First-principles data

| Compound | Symmetry | Case | Functional | Remark | Isotropic ¹⁴N hfcc [MHz] | ¹⁴N dipolar HFCC A$_{dip}$ (A∥ = A$_{iso}$ + 2A_dip) [MHz] | ¹⁴N quadrupole coupling constant e²qQ/h [MHz] | Voronoi spin population of the atom [electrons] |
|---|---|---|---|---|---|---|---|---|
| hexagonal gallium(III) nitride | - | Rh incorporated on the Ga sublattice, charge 0, spin 1, about C3v symmetry, nucleus: N with 4 Ga at 1.94 to 1.95 Å, 4.93 Å from the atom with the most spin, mean of 6 alike | PBEsol on HSE06 geometries | - | 2.47 | 0.39 | -0.16 | 0.015 |
| BN | F-43m | C on B's site next to Si on B's site, charge +1, spin 1/2, about Cs symmetry, nucleus: N with 2 B at 1.49 Å and 1 Si at 1.63 Å, 2.07 Å from the atom with the most spin | DD-PBE0 on HSE06 geometries | this charge is never the stable one | 67.5 | 7.70 | -1.49 | 0.144 |